compound & symmetry & system & theory & remark & result \\
\hline
tetragonal YVO$_{4}$ & I4$_{1}$/amd & - & r2SCAN & - & elongation of the crystal's equilibrium form 1.72; equilibrium crystal shape (ECS) flatness 1; largest {hkl} Wulff area fraction 65 %; area-averaged γ of the equilibrium crystal shape (ECS) 0.79 J/m^2; energy of formation for a particle 5 nanometres in size -3.201 eV atom⁻¹; ECS sphericity 0.84 \\
Ti3Se4 & P63/m & (11-20) surface & r2SCAN & - & work function Φ 4.59 eV \\
InAg$_{2}$Ce Heusler compound & - & - & r2SCAN & the magnetic order is undecided & net magnetization 0.00 μ_B/atom \\
Ag3Cu3P2S8 & P1 & W on Ag's site & the study of a defect (r2SCAN, against HSE06's band edges) & - & E$_{form}$ (mid-gap Fermi level, growth conditions favoring the defect) 4.01 eV \\
triclinic Na$_{4}$TeO$_{5}$ & P-1 & - & HSE06 & - & computed lowest direct bandgap 4.16 eV \\
Tm4GaS3 & I4/mmm & - & r2SCAN+rVV10 & - & elongation of the crystal's equilibrium form 1.05; equilibrium crystal shape (ECS) flatness 1; area-averaged γ of the equilibrium crystal shape (ECS) 1.02 J/m^2; energy of formation for a particle 5 nanometres in size -1.736 eV atom⁻¹; ECS sphericity 0.82; proportion of the equilibrium crystal habit covered by {001} faces 28.9 % \\
Ge2Te3 & R-3m & (11-26) surface & r2SCAN+rVV10 & - & surface energy σ 0.39 J/m^2 \\
CaDy3Mn4Si4 & P4mm & (100) surface, slab: large & RPBE & - & DFT-RPBE adsorption energy E$_{ads}$ of O -2.83 eV \\